Computed values

Crystal & Space group & Case & Theory & Remark & Result \\
\hline
trigonal Ca$_2$CdZn$_3$Se$_6$ & P3m1 & - & PBEsol & - & electron band mass 0.13 m_0 \\
Ag6Al & C2/m & - & PBEsol & without LO-TO splitting & ω$_{max}$(Γ) 203 1/cm \\
orthorhombic Y$_4$BiAsO$_4$ & Cmmm & - & LDA & - & enthalpy of formation -3.0 eV per atom \\
cubic Ti$_7$GaN$_2$ & Fm-3m & - & HSE06 & - & theoretical band gap 0.0 eV \\
rhombohedral Zr$_3$N & R-3c & - & MACE-MPA-0 (machine-learned potential) & - & enthalpy of formation -0.9 eV per atom \\
rhombohedral CaZnAsCl & R-3m & - & r²SCAN & doubtful: it includes the strain energy of another functional's geometry & enthalpy of formation -1.5 eV per atom \\
monoclinic InAl$_2$As$_2$Sb & Pm & - & r²SCAN & - & volume per atom 27 A^3/atom \\
orthorhombic CoBiSe & Pmn2$_1$ & - & r²SCAN & - & density 9.689 g/cm3; average nearest-neighbor distance 2.456 angstrom; lattice parameter along the a axis 3.778 angstrom; lattice parameter b 5.144 angstrom; cell parameter along the c axis 6.118 angstrom; mean bond length between the Se site and its 3 nearest neighbours 2.433 angstrom \\
trigonal antimony selenoiodide (SbSeI) & P3m1 & - & HSE06+D3(BJ) & - & theoretical smallest valence-to-conduction band gap at the same k-point 1.579 eV \\
YGa2Ge2 & I4/mmm & - & r²SCAN & - & enthalpy of formation -0.2 eV per atom \\
1T-HfSe2 & P-3m1 & at 3 GPa & rev-vdW-DF2 & - & wavenumber of the lowest-lying optical phonon at the Brillouin zone centre (negative if imaginary) 105.6 1/cm \\
trigonal SrSbPO$_6$ & P312 & - & r²SCAN & - & density 4.883 g/cm3; average nearest-neighbor distance 1.846 angstrom; lattice parameter along the a axis 4.951 angstrom; cell parameter along the c axis 5.387 angstrom; mean bond length between the P site and its 6 nearest neighbours 1.730 angstrom \\
YSbO3 & R3m & - & r²SCAN & - & electron band mass 0.67 m_0 \\
monoclinic WMo$_4$ & C2/m & - & r2SCAN+SOC & - & DOS within ~0.2 eV of E$_F$ 0.548 states/eV per atom \\
rhombohedral LaAuGa$_2$ & R-3m & -1.5% biaxial strain in the (0001) plane & MS-PBEl & - & volume per atom 22 A^3/atom \\
cubic lithium hexafluorotitanate (Li$_2$TiF$_6$) & Fm-3m & - & PBEsol & doubtful & harmonic average of the effective mass of holes over crystal directions 3.108 m_0 \\